crystal; case; functional; remark; O 1s binding energy shift in the initial-state approximation, relative to the O mean in the pristine film [eV]; initial-state O 1s core-level shift (CLS) from the same atom's binding energy in the pristine structure [eV]
amorphous InGaZnO4 of low density (5.53 g/cm³); "O atom (bonded to 2 In and 1 Ga; 3.45 Å from the defect) at an O vacancy holding one H (charge +1; as H on metal; the missing O was bonded to 2 In and 1 Ga; nearest metals Ga at 2.0 Å, In at 2.1 Å, In at 2.7 Å, Ga at 3.0 Å and Zn at 3.3 Å)"; r2SCAN meta-GGA; "not checked against measurements; a learned potential made the glass; without the cell's charged background, about 0.2 eV higher per unit of positive charge; with the core hole its sign may differ"; -0.51; 0.00